Computed values

Q: What does r²SCAN give for SrCaMgGa7 (space group #25) (SL with (m, n) = (1, 1))?
A: The density is 5.115 g/cm^3, the nearest-neighbor distance averaged over all atoms is 2.710 Å, the a-axis length is 4.322 Å, the lattice constant b is 4.366 Å, the c-axis lattice parameter is 11.01 Å and the avg. distance from Sr to its 16 NNs is 3.425 Å.

Q: What does TASK give for CuAgP2N4 (space group #82) (SL with (m, n) = (1, 1))?
A: The calculated band gap E_g is 2.40 eV.

Q: What does PET-OMat-S (machine-learned potential) give for CoNiInSb (space group Pmn21)?
A: The bulk modulus B_0 is 112 GPa.

Q: What does MACE-MPA-0 (machine-learned potential) give for BaCaAu6Ga2 (space group P4mm) (2 + 2 superlattice) (remark: doubtful: it relaxed to a cell whose proportions differ from the given one's by over 8%)?
A: The ΔH_f is -0.53 eV/atom.